DFT results

Formula & Case & Theory & Remark & In 1s binding energy shift in the initial-state approximation, relative to the In mean in the pristine film [eV] & ΔE$_B$(In 1s, initial state) with respect to the same site in the defect-free cell [eV] \\
\hline
InGaZnO$_4$ in the amorphous state & In atom (with a share of the trapped electrons; neighbours O at 2.17, 2.21, 2.25 and 2.27 Å; nearest metal Ga at 2.74 Å; 1.7 Å from the defect) at an O vacancy (charge 0; the missing O was bonded to 1 In, 1 Ga and 2 Zn; nearest metals In at 1.7 Å, Ga at 1.7 Å, Zn at 2.4 Å, Zn at 2.8 Å and In at 3.6 Å) & r²SCAN & not checked against measurements; a learned potential made the glass; with the core hole its sign may differ & 0.37 & 0.23 \\